Simulation summary

Compound & System & Method & Cu-Cu bond length (min) [Å] & Longest Cu–Cu bond length [Å] & Cu–Ga(ads) bond length [Å] \\
\hline
clean (111) surface of copper & surface Cu atom (bonded to 9 Cu, and to Ga of the adsorbate; level with the adsorbate-free surface's top heavy atom; one of 3 alike) beside intact adsorbed GaMe, coverage 1.14 per nm² & r²SCAN+rVV10 & 2.49 & 2.56 & 2.40 \\